Calculated properties

[PBEsol] BiBrCaO₂ (C2/m): electron effective mass = 0.49 electron masses
[r²SCAN] Rb3KCa2Pb2 (Pm), +1.5% biaxial strain in the (100) plane, other dimensions held: energy relative to the unstrained cell = 1.374 meV/atom, mean in-plane stress, positive in tension = 0.300 GPa
[HSE06] NaBaLaBr6 (P3), +1% biaxial strain in the (0001) plane: calculated band gap = 5.15 eV
[GW (G0W0@HSE06)] PtS₄Zr (P2/m), -1% uniaxial strain along [001]: calculated band gap = 1.77 eV
[PET-OMat-S (machine-learned potential)] BFe₆Si₂ (P6̄2m): bulk modulus = 189 GPa
[PET-OMat-S (machine-learned potential)] Co₄GaN₂Zn (P6̄m2): lowest optical phonon at the zone centre (negative if imaginary) = 71.15 cm⁻¹
[LDA] C₁₆H₁₁N₃ (P1̄): calculated smallest direct gap = 1.875 eV
[LDA] Sn₂Se₃ (tin sesquiselenide) (R3̄m), on the lattice of Sn2Te3 (remark: doubtful): density of states within about 0.2 eV of the Fermi level = 0.261 states/eV per atom
[PBEsol] ZrTiSi2 (Pmm2), at 3 GPa: volume = 15.5 Å³ per atom
[EAM (force field)] FeNi₈Pt₃ (P2/m), +1.5% biaxial strain in the (100) plane: energy relative to the unstrained cell = 3.575 meV/atom, mean in-plane stress, positive in tension = 3.180 GPa
[WC] Sr2BiNbO6 (C2/m): electron effective mass = 0.45 electron masses
[TASK] BiI₆KMg (P312), +0.5% biaxial strain in the (0001) plane: electron effective mass = 2.36 electron masses